DFT results

HSE06 on r2SCAN geometries gives an O atom (bonded to 2 In and 1 Zn; 3.64 Å from the defect) at an O vacancy (charge +2; the missing O was bonded to 2 Ga and 1 Zn; nearest metals Ga at 1.9 Å, Ga at 2.0 Å, Zn at 2.7 Å, Zn at 2.8 Å and Zn at 3.2 Å) in amorphous InGaZnO4 quenched at 3 K/ps (remark: such values missed their lab check; a learned potential made the glass) a ¹⁷O quadrupolar coupling constant C_Q of 5.05 MHz.